First-principles data

AlGaAsSb in P2/m | r²SCAN | volume per atom 27 Å3/atom
ε-TiO | MGGAC (remark: doubtful: the average over energy may be far from the value at the Fermi level itself, and can even change the other way) | average DOS within approximately ±0.4 eV of the Fermi level 0.146 states/eV per atom
AlSeI in C2/m, Bi substitutional on Se (Bi_Se), 1 in 12 | rVV10 | M_tot per cell 1 Bohr magnetons | maximum atom-resolved spin moment 0.235 Bohr magnetons
(110) MgCa4 surface in P-421c, 9.9 Å film | r²SCAN | E_vac − EF 2.6 eV
Ni4La2GeSi3 in P-4m2, neutral Ge-on-Si antisite (Ge_Si) (4-fold site), 30-atom cell, from the pure elements | SevenNet-l3i5 (machine-learned potential) | defect formation energy 0.1 eV
(111) Co8N surface in Fm-3m, 12.3 Å film | PBEsol | surface energy σ 2.6 J/m^2
AlMoTa2N2 in P4/nmm, neutral Mo-on-Ta antisite (Mo_Ta) (site 1 of 2), 48-atom cell, from the pure elements | MS1 (remark: doubtful: it includes the strain energy of another functional's geometry) | defect formation energy 1.5 eV
Au4Cu2Zn3 in C2/m, (001) surface, 11.8 Å film | HSE06 | calculated VBM–CBM gap 0.0 eV
Zn4Cd2SSe5 in Cm | Stillinger-Weber (force field) | bulk modulus 65 GPa
InGa2AsSb2 in Pm | HSE06 | calculated widest gap in the density of states around EF 0.299 eV | calculated energy gap between occupied and unoccupied states 0.299 eV
(100) Mg5Sb surface in Cmmm, 11.1 Å film | LDA | average DOS within approximately ±0.2 eV of the Fermi level 0.416 states/eV per atom
Fe3Si in Fm-3m, Bi substitutional on Fe (Bi_Fe) (next to 8 Fe), 1 in 24 | r²SCAN | average DOS within approximately ±0.4 eV of the Fermi level 0.758 states/eV per atom | spin polarization ratio near the Fermi energy -46.62 % | M_tot per cell 51.27 Bohr magnetons | maximum atom-resolved spin moment 2.758 Bohr magnetons
(100) CuIrZr surface in Cmcm, 4.2 Å film | LDA | E_vac − EF 4.6 eV
Ta2FeS6 in C2/m, nanosheet, 1 layer | HSE06 | ionisation energy 6.0 eV
VTi3O8 in Immm | r²SCAN | mean nearest-neighbour (NN) distance of titanium for a coordination number of 6 1.959 Å
CaAg5F8 in I-4, C substituting for F (2-fold site), 1 in 16 | HSE06 | substitution energy E_sub 5.3 eV
(010) HfPbO3 surface in P21/m, 8.6 Å film | HSE06 | ionisation energy 5.9 eV
(010) HfFe2Si2 surface in Pbcm, 3.5 Å film | vdW-DF-C09 | net magnetization 0.2 μB per atom
L21 AlFeCo2, Ga substitutional on Al (Ga_Al), 1 in 8 | HSE06 (remark: doubtful: it includes the strain energy of another functional's geometry) | substitution energy E_sub 0.6 eV
Nb2WSiGe in Pmc21 | MACE-MPA-0 (machine-learned potential) | transverse wave speed cT in a polycrystalline solid 3.132 km/s | Debye temperature (elastic) 417.2 K
VMoS2Se2 in P-6m2, Bi substitutional on Mo (Bi_Mo), 1 in 4 | SOGGA | average DOS within approximately ±0.4 eV of the Fermi level 0.628 states/eV per atom | spin polarization ratio near the Fermi energy -15.72 % | M_tot per cell 2.835 Bohr magnetons | maximum atom-resolved spin moment 0.705 Bohr magnetons
Pt2Sn2S5Se3 in Pm, neutral vacancy on the Se sublattice (V_Se) (site 2 of 3), 24-atom cell, from the pure elements | vdW-DF (remark: doubtful: it includes the strain energy of another functional's geometry) | defect formation energy 1.5 eV
(110) pyrite-type MgTe2 surface, 7.4 Å film | HSE06@PBE | calculated VBM–CBM gap 1.6 eV
Ga2Ag3Au8 in Cmmm, neutral native Au interstitial (Au_i), 26-atom cell | r2SCAN+SOC | average DOS within approximately ±0.4 eV of the Fermi level 0.295 states/eV per atom
Sc2Ni2In, (100) film, about 7 Å thick (on the ordered crystal's own axes), with Fe for the outermost Ni | r²SCAN | E_vac − EF 3.4 eV
(001) Mg2C3 surface in Pnnm, 3.7 Å film | PBEsol | surface energy σ 1.0 J/m^2
NiTi5Sb3 in P63/mcm, Mg substitutional on Ti (Mg_Ti) (8-fold site), 1 in 20 | r²SCAN | substitution energy E_sub 1.3 eV
(100) Cu3Ti surface in Pmmn, 6.4 Å film | PBEsol | E_vac − EF 4.6 eV
Mg4Ca8Sr in C2/m, Hf substitutional on Ca (Hf_Ca) (14-fold site), 1 in 16 | N12 | average DOS within approximately ±0.4 eV of the Fermi level 1.140 states/eV per atom
Sn2Se3 in Pnma | r²SCAN | hole conductivity effective mass (directional harmonic mean) 0.616 m0
(001) CoSe2 surface in Fd-3m, 11.9 Å film | r²SCAN (remark: doubtful: it includes the strain energy of another functional's geometry) | surface energy σ 0.6 J/m^2
Hf3PTe3 in P21/m | r²SCAN | volume per atom 25 Å3/atom